| compound | space group | case | method | result |
|---|---|---|---|---|
| Ru3Sn4Sb3 | Im-3m | - | r2SCAN with spin-orbit coupling | inversion energy by r2SCAN (negative if inverted) 0.60 eV |
| AlGeO3 | P-31m | carriers: both | DFT-HSE06 | least vertical distance from the holes' band to the next, near its edge, in HSE06 0.97 eV |
| SrNi2P2 | I4/mmm | (116) surface, no spin | DFT-r2SCAN | surface energy 0.88 J/m² |
| ScBeSi | P63/mmc | (0001) surface | DFT-r2SCAN | surface energy 1.99 J/m² |
| BaThN4 | C2, monoclinic | - | DFT-PBEsol | density 7.84 g/cm³; energy above competing phases 73 meV/atom; states at Fermi level 0.46 per eV per atom |
| Mn3Ni2Zn | P4/mmm, tetragonal | - | DFT-r2SCAN | formation energy -0.23 eV per atom |
| Mg7ZnO8 | Fm-3m | - | DFT-HSE06 | density 4.04 g/cm³; energy above competing phases 15 meV/atom |
| Fe2Cr3O12 | R-3, rhombohedral | - | r2SCAN+U | bulk modulus 25 GPa |
| AcTaO4 | I4_1/a, tetragonal | - | DFT-r2SCAN | formation energy -3.51 eV per atom |
| MoOF2 | Cmcm, orthorhombic | temperature: 300 | Boltzmann equation in r2SCAN+U+rVV10 | mean width of the phonons, as a share of their frequency, in r2SCAN+U with dispersion forces at 300 K 3.2 %; share of the lattice thermal conductivity that is tunnelling between modes at 300 K by the Boltzmann equation in r2SCAN+U 5.42 % |
| CaCo5O10 | C2/c, monoclinic | - | r2SCAN+U, from the elastic constants | longitudinal sound speed of a polycrystal 5.45 km/s; shear sound speed of a polycrystal 3.25 km/s; Debye temperature from the elastic constants 395 K |
| Cu2SbI2 | R3m | - | HSE06+D3 | magnetic moment 0.00 μB per atom |